With r2SCAN meta-GGA, we obtain for B-Lu co-doped wurtzite AlN with 8.33% B and 8.33% Lu on the cation sites (σ = 0, single SQS configuration, Al40B4Lu4N48) a static dielectric constant perpendicular to c at fixed strain of 9.08 and a static relative permittivity ε_r along c at constant strain of 10.59.

With r²SCAN+rVV10, we obtain for wurtzite AlN with Gd on 33.3% of the cation sites ((0001) film at +1% biaxial strain, one quasi-random Al32Gd16N48 cell) (remark: not checked against measurements) a static dielectric constant perpendicular to c at fixed strain of 10.97 and a static relative permittivity ε_r along c at constant strain of 14.35.

Calculations on wurtzite GaN doped with 8.33% Y on the cation sites ((0001) film, biaxial strain ε = -2%, one quasi-random cation arrangement in a Ga44Y4N48 cell) with DFT (PBEsol) (remark: not checked against measurements) yield a static dielectric constant perpendicular to c at fixed strain of 10.24 and a static relative permittivity ε_r along c at constant strain of 11.75.

With HSE06 hybrid DFT, we obtain for Li-Y co-doped wurtzite ZnO with 16.7% Li and 16.7% Y on the cation sites (σ = 0, single SQS configuration, Zn32Li8Y8O48) (remark: not checked against measurements) a static dielectric constant perpendicular to c at fixed strain of 9.72 and a static relative permittivity ε_r along c at constant strain of 12.93.